[DFT (r2SCAN)] (001) monoclinic FeCo2Ge4 surface in C2/m: surface energy = 1.34 J/m2